compound  symmetry  case  functional  remark  result
Ni6TiSiGe3  P-6m2  -  LDA  doubtful: it includes the strain energy of another functional's geometry  energy of mixing from Ni6TiGe4 and Ni6TiSi4 in the P-6m2 structure -19.20 meV/atom
monoclinic Co<sub>3</sub>In<sub>2</sub>O<sub>8</sub>  C2/m  -  PET-OMat-S (machine-learned potential)  without LO-TO splitting  highest zone-center phonon 641 cm-1
orthorhombic GeSiSn<sub>2</sub>  I2<sub>1</sub>2<sub>1</sub>2<sub>1</sub>  bismuth dopant on a tin site (next to 2 Ge and 2 Sn), substituted fraction x = 1/16  HSE  -  computed gap between filled and empty levels 0.000 eV
Ca2Ni3GaGe4  P-4m2  neutral Ni vacancy (5-fold site), 30-atom cell  HSE  -  density of states within about 0.4 eV of the Fermi level 0.333 states/eV per atom
V4Mo3  R-3m  (0001) surface, 6.2 Å film  r²SCAN  -  mean distance to the nearest neighbour 2.530 Å; distance between the film's outermost nuclei 4.886 Å; shortest distance between two atoms 2.443 Å
Ba2AgCu3As4  P-4m2  neutral As vacancy (site 1 of 3), 30-atom cell  vdW-DF2  -  density of states within about 0.4 eV of the Fermi level 0.369 states/eV per atom
tetragonal N<sub>6</sub>Sc<sub>5</sub>Y  P4/mmm  -  GGA-PBEsol  -  computed gap between filled and empty levels 0.000 eV
tetragonal GaSrY  P4/nmm  -  TASK  -  density of states within about 0.4 eV of the Fermi level 0.196 states/eV per atom
hexagonal GaNNb<sub>2</sub>  P6<sub>3</sub>/mmc  zinc dopant on a gallium site, 25% Zn doping  MVS  -  density of states within about 0.4 eV of the Fermi level 0.442 states/eV per atom
Sb4Se4TeS  C2/m  -  r2SCAN+D3(BJ)  doubtful: the gap is so narrow that the bands may be crossed or inverted  computed band gap 0.1 eV
orthorhombic NbPtSi  Pnma  (010) surface, 3.8 Å slab  LDA  -  density of states within about 0.2 eV of the Fermi level 0.769 states/eV per atom
orthorhombic HfO<sub>8</sub>SiSn<sub>2</sub>  Immm  -  DD-r2SCANH  -  computed band gap 4.9 eV
hexagonal GeIrMg  P-62m  indium dopant on a germanium site (next to 3 Ir and 6 Mg), substituted fraction x = 1/9  LDA  -  density of states within about 0.4 eV of the Fermi level 0.333 states/eV per atom
trigonal AuNiPdSn<sub>2</sub>  P3m1  lead dopant on a tin site (next to 3 Ni and 3 Pd), substituted fraction x = 1/12  r2SCAN+SOC  doubtful: it includes the strain energy of another functional's geometry  substitution energy 0.7 eV
cubic BiSb<sub>3</sub>Y<sub>4</sub>  Pm-3m  -  GGA-PBEsol  -  computed gap between filled and empty levels 0.000 eV
hexagonal C<sub>2</sub>NbTa  P-6m2  chromium dopant on a niobium site, substituted fraction x = 1/8  r2SCAN+rVV10  doubtful  net spin moment of the cell 2.366 μB
rhombohedral CsH<sub>3</sub>Mg  R-3m  sodium dopant on a magnesium site (site 1 of 2), 16.7% Na doping  HSE  -  computed widest gap near the Fermi level 3.342 eV; computed gap between filled and empty levels 0.000 eV; net spin moment of the cell 1 μB; largest spin moment on one atom 0.091 μB
monoclinic BiIn<sub>2</sub>SbTe<sub>4</sub>  P2/m  neutral bismuth-site vacancy, 32-atom supercell, referenced to the pure elements  r²SCAN  doubtful  formation energy 0.1 eV
monoclinic Ni<sub>5</sub>Ta  C2/m  (100) surface, 3.8 Å slab  r²SCAN  -  work function 4.7 eV
triclinic Cd<sub>3</sub>HgMgSeTe<sub>4</sub>  P1  -  r²SCAN  -  formation energy -0.6 eV/atom
TiAu2  I4/mmm  Zn substituting for Au, 1 in 18  r2SCAN+D3(BJ)-ATM  -  density of states within about 0.4 eV of the Fermi level 0.523 states/eV per atom; spin polarisation near the Fermi level 45.60 %; net spin moment of the cell 5.403 μB; largest spin moment on one atom 0.544 μB
orthorhombic Br<sub>2</sub>CuLi<sub>4</sub>N  Immm  -  GGA-PBEsol  without LO-TO splitting  highest zone-center phonon 756 cm-1
orthorhombic InSTe  Cmcm  (010) surface, 13.8 Å slab  GGA-PBEsol  -  surface energy 0.7 J/m2
BaCaCu2Si2  P-3m1  (11-20) surface, 4.1 Å film  GGA-PBEsol  -  density of states within about 0.2 eV of the Fermi level 1.147 states/eV per atom
monoclinic CoNi<sub>3</sub>Pt<sub>4</sub>  C2/m  neutral nickel-site vacancy (next to 2 Co, 4 Ni and 6 Pt), 24-atom supercell, referenced to the pure elements  HSE  doubtful: it includes the strain energy of another functional's geometry  formation energy 1.8 eV
cubic AlCo<sub>2</sub>Si  Fm-3m  gallium dopant on a silicon site, substituted fraction x = 1/8  GGA-PBEsol  -  substitution energy 0.6 eV
Ga<sub>2</sub>IrO<sub>6</sub>  -  slab model of the (010) surface, thickness ≈ 10 Å, indices referred to the ordered cell, Se substituted for the outermost O  GGA-PBEsol  -  magnetic moment 0.0 μB/atom
tetragonal Co<sub>4</sub>LiSi<sub>2</sub>Ti  P4/mmm  -  GGA-PBEsol  -  computed band gap 0.0 eV
trigonal AsRhTi  P31m  tungsten dopant on a titanium site, substituted fraction x = 1/9  rev-vdW-DF2  doubtful: it includes the strain energy of another functional's geometry  substitution energy 2.7 eV
tetragonal AsCuPd<sub>5</sub>  P4/mmm  -  PBEsol+DMFT  -  largest lasting moment of a d shell in the paramagnet 0.018 μB; largest instantaneous moment of a d shell 0.693 μB
tetragonal As<sub>2</sub>BaMn<sub>2</sub>O  P4/mmm  -  LDA  -  density of states within about 0.4 eV of the Fermi level 0.661 states/eV per atom; largest spin moment on one atom 3.006 μB
TaNb4VC3  P3m1  O substituting for C (next to 3 Nb and 3 V), 1 in 12  HSE  -  substitution energy -1.9 eV